Computed values

When quartz (SiO2) (space group P3_221) (+3.6% equibiaxial strain in (0001), other strain components zero) is calculated with Tersoff (force field), the energy relative to the unstrained cell is 18.05 meV/atom and the mean in-plane stress, positive in tension is 5.671 GPa. We ran PET-MAD-S 1.6 (machine-learned potential) on tantalum tungsten molybdenum nitride (Ta3WMo4N4) (space group P4mm) and found that its elastic constant C44 is 127.6 GPa. We ran rigid-ion Morse (force field) on Fe2O3 (space group R-3c) (-1% biaxial strain in the (0001) plane) and found that its energy relative to the unstrained cell is 2.428 meV/atom and its mean in-plane stress, positive in tension is -4.138 GPa. We ran PBEsol on cadmium selenide (CdSe) (space group P3_121) and found that its density is 6.495 g/cm³ and its lattice constant a is 4.166 Å. Experiment gives CdSe (hexagonal, P63mc) a density of 5.67 g/cm³. When MoNbAl6 (space group C2/m) (at 8 GPa) is calculated with PBE, the density of states within about 0.2 eV of the Fermi level is 0.400 states/eV per atom. We ran LAK on alpha-NaOH (uniaxial [100] strain of -1.5%) (remark: doubtful) and found that its hole mass (harmonic mean over directions) is 2.172 m_e. When CsBa2PCl2 (space group P-6m2) is calculated with LDA, the volume is 34 Å³ per atom. When SnPb2S3 (space group I4/mmm) (-1.5% uniaxial strain along [001]) is calculated with AM05+SOC, the energy relative to the unstrained cell is 2.663 meV/atom and the uniaxial stress, positive in tension is -2.316 GPa.